- tetragonal Li2CdSiTe4 (space group I-42m): PET-MAD-S 1.6 (machine-learned potential) (remark: without LO-TO splitting) highest-frequency Γ mode without LO–TO splitting 375 cm⁻¹
- monoclinic ordered Ge0.5Sn0.5Se0.25Te0.75 (space group C2/m): MACE-MPA-0 (machine-learned potential) (remark: without LO-TO splitting) highest-frequency Γ mode without LO–TO splitting 146 cm⁻¹
- monoclinic Ca2HgO2I2 (space group C2/m): MACE-MPA-0+D3(BJ) (machine-learned potential) (remark: without LO-TO splitting) highest-frequency Γ mode without LO–TO splitting 513 cm⁻¹
- tetragonal Ir5Al (space group P4/mmm): DFT-PBEsol (remark: without LO-TO splitting) highest-frequency Γ mode without LO–TO splitting 333 cm⁻¹
- tetragonal BaLuTe2H (space group P4/mmm): DFT-PBEsol (remark: without LO-TO splitting) highest-frequency Γ mode without LO–TO splitting 1212 cm⁻¹
- wurtzite aluminum phosphide (space group P63mc), -2.25% biaxial strain in the (0001) plane: DFT (LDA) (remark: without LO-TO splitting) highest-frequency Γ mode without LO–TO splitting 456 cm⁻¹
- orthorhombic Be2Cd3SSe4 (space group Imm2): DFT-PBEsol (remark: without LO-TO splitting) highest-frequency Γ mode without LO–TO splitting 505 cm⁻¹
- C4H3N3 (space group Pc), at 3 GPa: r2SCAN+D3(BJ) (remark: without LO-TO splitting) highest-frequency Γ mode without LO–TO splitting 3289 cm⁻¹